| Formula | Symmetry | Functional | Mean distance from the Zr site to its 7 nearest neighbours [Å] |
|---|---|---|---|
| zirconium tritelluride (ZrTe3) | P2_1/m | rev-vdW-DF2 | 2.993 |